Formula & Space group & System & Theory & Result \\
\hline
C11b MoSi$_{2}$ & - & P in dilute solid solution & r2SCAN & ΔH$_{sol}$(P) -0.22 eV; enthalpy of solution of P at saturation 0.46 eV; ΔV$_{rel}$(P) -0.6 Å3; change in heat of solution ΔH$_{sol}$ on going from the elemental reference to saturation 0.68 eV \\
Sc$_{4}$NbC$_{4}$ (scandium niobium carbide) & #12 & - & r2SCAN & shear modulus 108 GPa; Young's modulus 259 GPa \\
intermetallic MoNi$_{4}$Cu$_{2}$Tl & #119 & - & r2SCAN & mean atomic volume 14 A^3/atom \\
Lu$_{2}$BiScS$_{6}$ (lutetium bismuth scandium sulfide) & #12 & - & r²SCAN+rVV10 & mean atomic volume 24 A^3/atom \\
wurtzite BeTe & P63mc & (10-10) surface & G0W0 from r²SCAN, with the vacuum from r²SCAN & G0W0 ionization potential 6.28 eV; EA (G0W0) 2.84 eV \\
YCuSb (yttrium copper antimonide) & #194 & - & r2SCAN & mean atomic volume 22 A^3/atom \\
full-Heusler LiIrGa$_{2}$ & - & - & r2SCAN & bulk modulus B$_{0}$ 142 GPa \\
KBa$_{16}$Bi$_{7}$In$_{7}$IO$_{48}$ & #216 & - & r²SCANh & heat of formation -2.1 eV atom⁻¹ \\
TlCdB$_{5}$O$_{10}$ & #14 & - & r2SCAN & ρ 5.45 g/cm^3; formation energy ΔE$_{cp}$ relative to the most competing phases 25 meV/atom; E$_{coh}$ 5.86 eV atom⁻¹ \\
SiTeS & #14 & - & r²SCAN+D4 & computed smallest direct band-gap energy E$_{g}$,dir 2.30 eV \\
NiGe$_{7}$V$_{8}$O$_{32}$ & #42 & - & r²SCAN+U & mean atomic volume 10 A^3/atom \\
BaHgSe2 & I4/mcm & (100) surface & r²SCAN+rVV10 & surface energy per unit area 0.5 J m-2 \\